AgNb (P4/mmm) | RPA@r2SCAN | enthalpy of formation: 0.3 eV atom⁻¹
Br2La2P (P-3m1) | rev-vdW-DF2 | enthalpy of formation: -2.0 eV atom⁻¹